{"formula": "polar orthorhombic (Pca21) HfO2 with Tm on 12.5% of the cation sites and compensating vacancies on 3.12% of the O sites", "case": "no applied stress, one SQS realization with cell contents Hf28Tm4O62", "xc": "r2SCAN+rVV10", "remark": "not checked against measurements", "Hill-averaged bulk modulus [GPa]": 215, "G_VRH [GPa]": 95}
{"formula": "InGaZnO4 in the amorphous state", "case": "O atom (bonded to 1 In and 2 Ga; 3.37 Å from the defect) at interstitial H (charge -1; as a hydroxyl; nearest metals Zn at 2.2 Å, Ga at 2.2 Å, Ga at 2.6 Å, Zn at 2.8 Å and In at 3.1 Å)", "xc": "HSE06 on r2SCAN geometries", "remark": "such values missed their lab check; a learned potential made the glass; metals trap two of the electrons, and in HSE06 such forms are almost never as stable as charge +1; includes a lasting rearrangement of the glass", "nuclear quadrupole coupling constant C_Q of ¹⁷O [MHz]": 5.06}